Calculated properties

polar Pca2_1 HfO₂(001) slab between the Ti faces of two TiN(111) electrodes shorted together, 8 cation planes thick, rock-salt TiN strained to fit the film, abrupt single-domain model, polarization counted from cubic fluorite, with 1/2 O added and 1/2 H added for each outermost cation at its top interface by r2SCAN+rVV10 (remark: not checked against measurements) → difference between the polarities in the two interfaces' mean electron barrier (polarized up minus down) -0.06 eV, energy difference between the polarities (polarized up minus down) -0.31 J/m², voltage on the top electrode that makes both polarities equally stable (to first order) 0.28 V
F-43m BP with [Be_B] = 2.7×10²¹ cm⁻³ (6.25% of B sites), regularly spaced neutral dopants, constrained to the pristine r2SCAN cell, no SO coupling by r2SCAN meta-GGA (remark: not checked against measurements; the Fermi level is uncertain) → Fermi level below the valence band edge 0.505 eV, Fermi level below the conduction band edge 1.826 eV
silicon (Si), C_Si-Clᵢ complex, total magnetization (μB): 1 for q = 0, 0 for q = -1, metastable minimum for q = 0 by HISS (remark: it has rearranged away from the named sites; such values missed their lab check) → vertical photoionization energy (electron release from charge -1) 0.33 eV, vertical emission energy if radiative (hole capture at charge -1) 1.09 eV
InP (F-43m), ordered alloy with Ge on 1 of 8 In sites, neutral In7GeP8 cell of symmetry F-43m, in tension along [111], other stresses relaxed by r2SCAN meta-GGA → shortest Ge-P distance (among the unstrained crystal's neighbours, at the highest stress) 2.43 Å, longest Ge-P distance (among the unstrained crystal's neighbours, at the highest stress) 3.15 Å, shortest In-P distance (among the unstrained crystal's neighbours, at the highest stress) 2.53 Å, longest In-P distance (among the unstrained crystal's neighbours, at the highest stress) 3.00 Å
α-cristobalite SiO₂(101) slab with 4.9 single Si–OH groups per square nanometer of surface, reaction La-O-H* + LaCp3 → La-O-La(C5H5)2* + CpH (next cycle's ligand exchange; following O-H* + LaCp3 → O-La(C5H5)2* + CpH and then O-La(C5H5)2* + H2O → O-La(C5H5)(OH)* + CpH and then O-La(C5H5)(OH)* + H2O → O-La(OH)2* + CpH; the grafted La is bonded to two O and two OH of the surface), 1.63 nm² supercell by rev-vdW-DF2//r2SCAN+rVV10 (remark: not checked against measurements; the reference surface relaxed to a lower form; the starting fragment isn't quite the equation's) → adsorption energy before reaction (negative if bound) -1.49 eV, reaction energy (from the separated reactants to the separated products) -0.76 eV, reaction energy (from the separated reactants to the adsorbed products, before desorption) -1.18 eV, desorption energy of the gaseous product 0.42 eV
diamond(100)-2×1 with two H per dimer (one per atom) and an adsorbed HCl coverage of 3.0 nm⁻², removal of one surface atom as CH2(g), 1.01 nm² surface cell by rev-vdW-DF2//r2SCAN+rVV10 (remark: not checked against measurements; a rebuilt layer, which a real surface needn't reach; an upper bound) → removal energy (at the easiest site found, with any ligands taken from the surface) 5.97 eV
corundum (alumina), Co_Al defect, charge -2, spin 1, about C3 symmetry, nucleus: Al with 6 O at 1.77 to 2.02 Å, 3.18 Å from the atom with the most spin, mean of 3 alike by r2SCAN on HSE06 geometries → quadrupole coupling eQVzz/h of ²⁷Al -6.02 MHz, net spin on the atom (in its Voronoi cell) 0.000 electrons
amorphous multicomponent oxide with In, Ga and Zn cations in a mole ratio of 10:1:1, In atom (neighbours O at 2.19, 2.23, 2.23, 2.29 and 2.42 Å; H at 1.78 Å; nearest metal Zn at 2.94 Å; 1.78 Å from the defect) at an O vacancy holding one H (charge -1; as H on metal; the missing O was bonded to 4 In; nearest metals In at 1.7 Å, In at 1.9 Å, In at 2.6 Å, In at 2.6 Å and In at 4.0 Å) by HSE06 on r2SCAN geometries (remark: such values missed their lab check, which had only other elements; a learned potential made the glass; it may ionize in a larger cell; metals trap two of the electrons, and in HSE06 such forms are almost never as stable as charge +1) → quadrupole coupling C_Q of ¹¹⁵In -307 MHz, field-gradient asymmetry η 0.25
amorphous indium zinc oxide with an atomic In:Zn ratio of 5:1, Zn atom (bonded to 5 O; 2.67 Å from the defect) at interstitial H (charge -1; as H on metal; nearest metals In at 1.9 Å, In at 2.0 Å, Zn at 2.7 Å, In at 2.9 Å and In at 3.5 Å) by LAK on r2SCAN geometries (remark: such values missed their lab check; a learned potential made the glass; usually not the lowest form at this charge; includes a lasting rearrangement of the glass) → quadrupole coupling C_Q of ⁶⁷Zn -17.8 MHz
aluminum nitride (AlN), Zn_Al-V_N complex, total magnetic moment 0 μB for q = 0 and 1 μB for q = -1 by r2SCAN meta-GGA (remark: such values missed their lab check) → relaxation energy (charge 0, from the geometry of charge -1) 0.87 eV, Huang Rhys factor (charge 0, from the geometry of charge -1) 18, effective phonon energy (charge 0, along the 0/-1 configuration coordinate) 40 meV, relaxation energy (charge -1, from the geometry of charge 0) 0.83 eV, Huang Rhys factor (charge -1, from the geometry of charge 0) 17, effective phonon energy (charge -1, along the 0/-1 configuration coordinate) 41 meV
substitutional P on the Si site with added H near the Si₃N₄/Si(001) interface, depth in Si = 1.2 Å, relative to interface 1 by TASK (remark: one site in one model; shallow levels aren't counted) → stable charge across the gap of Si 0.00 e
fluorinated wurtzite ZnO(101̄0) with 11.9 F per nm², surface Zn atom (bonded to 3 O and 2 F; 1.4 Å below the adsorbate-free surface's top heavy atom) beside intact adsorbed EtSH, areal coverage of 0.75 per square nanometer by PBEsol ΔSCF on r2SCAN+rVV10 geometries (remark: its lab check passed, but had no case like this; the surface is metastable, as it has a lower form; a bond of the surface opens) → core-level Zn 2p3/2 binding-energy shift (relative to the substrate's own line) 0.08 eV
the reaction Ti(N(CH3)2)Cl* → Ti(N(CH3)2)* + Cl* on Si/Ti-terminated Ti5Si3(0001) by harmonic transition-state theory on r2SCAN+rVV10//rev-vdW-DF2 (remark: the same calculation in rev-vdW-DF2 missed its lab check on barriers; run without spin, with rev-vdW-DF2's change with spin added; the program warned about an electronic state) → log10 of the forward rate constant in s⁻¹ (200 °C) 7.8, log10 of the forward rate constant in s⁻¹ (300 °C) 8.7, log10 of the forward rate constant in s⁻¹ (400 °C) 9.2, log10 of the backward rate constant in s⁻¹ (300 °C, per site at unit coverages) 5.9
amorphous TiSi2O6, one Ne atom, at one cell's lowest site, centred 2.91 Å from the nearest atom of the undisturbed glass, closest contact Ne to O 3.11 Å, at rest by r2SCAN+rVV10 (remark: a learned potential made the glass; bonds of the glass change; counted from a lower form of the glass) → Bader charge of Ne -0.02 e, largest displacement of an atom of the glass 0.57 Å, strain energy of the glass 0.00 eV
wurtzite ZnO co-doped with Na (16.7% of cation sites) and In (16.7% of cation sites), zero external stress, single Zn₃₂Na₈In₈O₄₈ SQS cell, concerted ferroelectric switching via layered hexagonal geometry by r2SCAN+rVV10 → mean travel of the anions relative to the cations 1.167 Å, effective charge of an anion over its travel -2.03 e
the aqueous conversion of [Bi(H3SiO4)2(H2O)3]⁺ (roughly square pyramidal, singlet, ligand bound by 2 O, protonated at O ×6) to [Bi(H3SiO4)2(H2O)4]⁺ (octahedral, singlet, ligand bound by 2 O, protonated at O ×6), balanced by liquid water; ligand, in any protonation state: silicate by LC-ωPBE-D3(BJ)/SMD//B3LYP-D4 with no outer waters (remark: not checked against measurements) → standard Gibbs energy change at 25 °C 15.5 kJ/mol
gaseous SeCl(OtBu), name: (tert-butoxo)chloroselenium by ωB97M-V without VV10//ωB97X-D3(BJ) → dipole moment 2.50 D
Si–O bond scission by water in the aqueous phase for silicon oxynitride modeled as the Si(OH)₃-OSi(NH₂)₃ cluster, +3 explicit H2O, pure H2O, associative by PBE0-D3(BJ)/SMD//B3LYP-D4 (remark: this method missed its lab check; the change with temperature is unreliable) → log10 of the Eyring rate per bond in s⁻¹ (80 °C, in pure water) 1.2, log10 of the Eyring rate per bond in s⁻¹ (160 °C, in pure water) 1.5
(011̄2) GaF₃ at the fivefold site, reaction GaBr3* → Ga vacancy + GaBr3(g) at a top Ga atom (originally bonded to 5 F), 2.01 nm² surface cell by ωB97M-V//r2SCAN+rVV10 (remark: not checked against measurements; a state may be metastable) → desorption energy of the etch product 2.26 eV
HZO (HfZrO₄) (Pc, #7), Sc_Hf-V_O complex, O site, 2 Hf + 1 Zr neighbours at a mean 2.11 Å, net moment 1 μB at charge -2 and 0 μB at charge -3, metastable form at charge -2 by r2SCAN meta-GGA (remark: the pair isn't bound at some charges; such values missed their lab check) → relaxation energy (charge -2, from the geometry of charge -3) 0.88 eV, Huang Rhys factor (charge -2, from the geometry of charge -3) 33, effective phonon energy (charge -2, along the -2/-3 configuration coordinate) 20 meV, effective phonon energy (charge -3, along the -2/-3 configuration coordinate) 22 meV
S substituting for one Si atom at a depth of 4.5 Å in Mo/Si-terminated tetragonal MoSi₂(110) by BEEF-vdW on rescaled rev-vdW-DF2 geometries (remark: the same calculation in rev-vdW-DF2 missed its lab check on pure metals) → substitution energy (S taken from gaseous H2S minus H2, Si returned to solid Si) 1.39 eV
interstitial H defect in the near-interface region of an Al₂O₃/4H-SiC(0001) stack, 0.4 Å into the amorphous Al2O3 from interface 2, the C face, (000-1), of 4H-SiC against Al2O3, bonded to 1 C at charge +1, bonded to 1 C at charge -1, Fermi level at the VBM of 4H-SiC, against H2 molecules by HSE06 hybrid DFT (remark: one site in one model; includes a wider rearrangement of the stack; not checked against measurements) → formation energy (charge -1) -0.40 eV
amorphous Ga-Zn oxide (Ga:Zn = 2:1), 12 O atoms (those within 4 Å of the defect) at an O vacancy (charge +2; the missing O was bonded to 3 Ga; nearest metals Ga at 2.7 Å, Ga at 2.7 Å, Ga at 3.3 Å, Zn at 3.3 Å and Ga at 3.3 Å) by r2SCAN meta-GGA (remark: not checked against measurements; a learned potential made the glass; without the cell's charged background, about 0.2 eV higher per unit of positive charge) → mean initial-state O 1s binding-energy shift (relative to the same atoms without the defect) -0.04 eV
reaction Al(acac)* → Al* + acac* on Al-terminated NiAl(100), acac: acetylacetonate by harmonic transition-state theory on RPBE//rev-vdW-DF2 (remark: DFT didn't follow the whole path) → log10 of the forward rate constant in s⁻¹ (200 °C) 9.0, log10 of the forward rate constant in s⁻¹ (300 °C) 9.7, log10 of the forward rate constant in s⁻¹ (400 °C) 10.2, log10 of the backward rate constant in s⁻¹ (300 °C, per site at unit coverages) 4.0
freestanding (111)-oriented HfO₂ thin film 6 cation layers thick, cut from the ferroelectric orthorhombic Pca2_1 phase, polar axis c, with 1 × (OH⁻ added on the positive face and H⁺ added on the negative face), doped with 1 La for Hf and 1 interstitial H per 45 Å² cell, dopants in the outermost cation layer at the polarization's negative face by r2SCAN on r2SCAN+rVV10 geometries (remark: not checked against measurements; sensitive to the arrangement of H) → change on doping in the vacuum-level step (polarization's positive face minus polarization's negative face) 0.92 eV
clean InN(11-20), reaction In(CH3)3(g) → In(CH3)2* + CH3* (dissociative adsorption; In(CH3)2 goes to the N atom and CH3 to the In atom) at two bonded surface atoms (bare In and bare N), 1.40 nm² cell by ωB97M-V//r2SCAN+rVV10 (remark: not checked against measurements) → reaction energy (from the separated reactants to the product) -2.26 eV
IGZO (InGaZnO₄) (P2/m, #10), Al_Ga-V_Ga complex, ordered-cation model, N↑ − N↓ equivalent to 1 μB at q = -2 and 0 μB at q = -3, q = -3 not in its lowest-energy configuration but a metastable one by HISS + one-dimensional multiphonon theory with HSE06 coupling (remark: the carrier changes its orbital on the way; from an extrapolated curve; other routes probably dominate; near or past the s-wave limit, so it only shows fast capture; such values missed their lab check badly, and real capture can be far faster) → direct multiphonon capture cross-section at 300 K (hole capture at charge -3) 2.8e-14 cm²
SiO₂/Si₃N₄ interface, interstitial O (charge 0; 2.9 Å into the amorphous Si3N4 from the interface; nearest its centre are O at 0.0 Å, Si at 1.6 Å and Si at 1.6 Å) in a stack by PBEsol on HSE06 geometries (remark: atoms' shifts narrowly missed their lab check; one small model of the interface; atoms move off their sites) → initial-state N 1s binding-energy shift caused by the defect (one atom 2.7 Å from the defect's centre, the highest in value of 3 sorts there) 0.93 eV, initial-state N 1s binding-energy shift caused by the defect (one atom 3.0 Å from the defect's centre) -0.03 eV, initial-state O 1s binding-energy shift caused by the defect (one atom 3.0 Å from the defect's centre) -0.06 eV, initial-state Si 2p binding-energy shift caused by the defect (one atom 3.2 Å from the defect's centre, the lower in value of 2 sorts there) -0.40 eV, initial-state Si 2p binding-energy shift caused by the defect (one atom 3.2 Å from the defect's centre, the higher in value of 2 sorts there) -0.04 eV, initial-state Si 2p binding-energy shift caused by the defect (one atom 3.3 Å from the defect's centre) -0.11 eV
reaction AlH2(dmap)* → AlH2* + dmap* on Al/Cu-terminated η2-CuAl(001) (axes b < c < a), dmap: 1-dimethylamino-2-propoxide by r2SCAN+rVV10//rev-vdW-DF2 (remark: this method puts whole depositions too far uphill) → reaction energy (each species adsorbed separately) 0.85 eV
amorphous In-Ga-Zn oxide (In:Ga:Zn = 1:3:6), O atom (bonded to 2 Ga and 1 Zn; 3.04 Å from the defect) (the lower in coupling of 2 such) at an O vacancy (charge 0; the missing O was bonded to 1 Ga and 3 Zn; nearest metals Zn at 1.5 Å, Ga at 1.6 Å, Zn at 2.0 Å, Zn at 2.7 Å and Zn at 3.5 Å) by HSE06 on r2SCAN geometries (remark: such values missed their lab check; a learned potential made the glass) → quadrupole coupling C_Q of ¹⁷O 5.65 MHz
monoclinic zirconia, Nb_Zr-V_O complex, charge +1, on the O site with 3 Zr at 2.05 to 2.16 Å, atom: O with 1 Nb at 1.90 Å and 2 Zr at 2.15 to 2.28 Å, 1.9 Å from the defect by HSE06 ΔSCF on r2SCAN geometries (remark: such values missed their lab check) → core-level O 1s binding-energy shift (relative to the same site in the perfect crystal) 0.73 eV, core-level O 1s binding-energy shift (relative to the mean over O's sites in the perfect crystal) 0.48 eV
rutile germanium dioxide, Ga_Ge-V_O complex, charge 0, spin 1/2, about Cs symmetry, nucleus: O with 3 Ge at 1.86 to 1.91 Å, 1.91 Å from the atom with the most spin by HSE06 hybrid DFT (remark: this charge is never the stable one) → isotropic ¹⁷O hyperfine coupling a -52.7 MHz, axial ¹⁷O hyperfine coupling b (A∥ = a + 2b) -7.88 MHz, quadrupole coupling eQVzz/h of ¹⁷O 8.04 MHz, field-gradient asymmetry η 0.12, net spin on the atom (in its Voronoi cell) 0.051 electrons, net s spin on the atom (in its PAW sphere) 0.006 electrons